At the PBE level, LiRuCd2 in Fm-3m shows a bulk modulus B_0 of 86 GPa.
At the rigid-ion Morse (force field) level, GeZr2O6 in C222 shows a bulk modulus B_0 of 86 GPa.